First-principles data

Q: What does r2SCAN on HSE06 geometries give for the O–Be complex (O_C–Be_C) in C in Fd-3m (charge -1, spin 1/2, about Cs symmetry, nucleus: C with 4 C at 1.54 to 1.55 Å, 2.52 Å from the atom with the most spin, mean of 2 alike) (remark: in a test radical the isotropic part was over 25% off the all-electron value)?
A: The isotropic ¹³C hyperfine coupling a is 13.0 MHz and the axial ¹³C hyperfine coupling b (A∥ = a + 2b) is 1.43 MHz.

Task: estimate the HSE06 result for the Ge–B complex (Ge_Si–B_Si) in 4H-SiC in P63mc (4H polytype, charge 0, spin 1/2, on the hexagonal site of Si and the hexagonal site of Si, about C1 symmetry, nucleus: C with 3 Si at 1.86 Å, with the most spin).
Answer: isotropic ¹³C hyperfine coupling a 81.7 MHz, axial ¹³C hyperfine coupling b (A∥ = a + 2b) 52.6 MHz, net spin on the atom (in its Voronoi cell) 0.588 electrons, net s spin on the atom (in its PAW sphere) 0.022 electrons and net p spin on the atom (in its PAW sphere) 0.298 electrons